Sc5Mn2C7 (Cmmm)
functional: r2SCAN
density of states at the Fermi level: 0.21 per eV per atom